Calculated properties

monoclinic ZrO2, Tc_Zr, charge -3, spin 1, about C1 symmetry, nucleus: Zr with 7 O at 2.05 to 2.29 Å, 3.19 Å from the atom with the most spin / r2SCAN on HSE06 geometries (remark: hardly checked against measurements for such a metal; this charge is never the stable one; the ground state is unsure; the isotropic part lacks core polarization; in a test radical the isotropic part was over 25% off the all-electron value) / Zr-91 spin-dipolar hyperfine constant A_dip (A∥ = A_iso + 2A_dip) 0.36 MHz